Computed values

[B2GP-PLYP-D3(BJ)//ωB97X-D3(BJ)] gas-phase dissociative ionization e⁻ + Al(vinyl)Cl → Al(vinyl)⁺ + Cl + 2 e⁻ (remark: not checked against measurements): thermodynamic threshold (T = 0 K) = 11.31 eV
[B2GP-PLYP-D3(BJ)//ωB97X-D3(BJ)] ionizing collision of an electron with a free WF5 molecule producing WF4 + F⁺ + 2e (remark: not checked against measurements): thermodynamic threshold (T = 0 K) = 22.01 eV
[PBEsol] monoclinic ZrO2, B_i migration, path: the lowest for long-range travel along one line, charge +3 (remark: a rival form or path lies close; not checked against measurements): migration volume (positive if pressure raises the barrier) = -6.9 Å3, dE_m/dε for in-plane biaxial strain, (001) plane (ε > 0 in tension) = -86 meV/%, strain derivative of the migration barrier for uniaxial stress along [100] (tensile strain positive) = 41 meV/%
[r²SCAN] amorphous In-Ga-Zn oxide (In:Ga:Zn = 3:1:2), In atom (bonded to 5 O at 2.10 to 2.23 Å), defect-free, quenched sample 2 (remark: such values missed their lab check, which had only other elements; a learned potential made the glass): indium-115 quadrupolar coupling C_Q = -172 MHz, electric field gradient asymmetry parameter = 0.84
[r²SCAN] one F atom replacing one O atom in amorphous In-Ga-Zn oxide (In:Ga:Zn atomic ratio 2:1:2), O position with first-shell Zn at 1.93, 1.93 Å and In at 2.16, 2.22 Å in the undefected host, E_F at the CB minimum, (1/2)F2 and (1/2)O2 as energy references (remark: a learned potential made the glass; not checked against measurements; one site in one model): defect formation energy, q = +1 = -0.90 eV
[r2SCAN+rVV10] bare W(110), W(CO)6 adsorbed, 1.13 nm² cell (remark: the adsorbed molecule has a nearly broken bond): nearest-neighbour distance from the molecule's C to surface W = 2.02 angstrom, nearest-neighbour distance from the molecule's O to surface W = 2.10 angstrom, shortest W–W distance between the molecule and the surface = 2.94 angstrom, maximum relative elongation of the molecule's W–C bonds on adsorption = 26 %, net Bader charge of the adsorbed molecule = -3.45 e
[r2SCAN ΔSCF on HSE06 geometries] slab of Al0.25Ga0.75N with Si3N4-covered polar faces, N atom (bonded to 1 Si at 1.94 Å and 3 Ga at 1.97 to 2.13 Å; 1.9 Å from the defect's centre; 0.6 Å into the Al0.25Ga0.75N from the interface at the N face (000-1) of Al0.25Ga0.75N) at a Si dangling bond (backed by three N) (charge +1; 0.6 Å into the amorphous Si3N4 from the interface at the N face (000-1) of Al0.25Ga0.75N) in a stack (remark: atoms' shifts narrowly missed their lab check; one small model of the interface): N 1s CLS vs. the same atom with the defect absent = 1.75 eV
[PBEsol] silicon-doped HfO2 in the polar Pca2_1 phase, Si on 3.12% of cation sites, at zero stress, single quasirandom Hf31SiO64 supercell without domain walls, tensor axes: 1 long axis, 3 along P (P = 0 in fluorite) (remark: not checked against measurements): d33 = -2.0 pm/V, d31 = -4.6 pm/V, d32 = -1.7 pm/V, d15 = -5.3 pm/V, d24 = 9.6 pm/V, d33,f piezo coefficient of a clamped thin film (c-axis direction) = -3.80 pm/V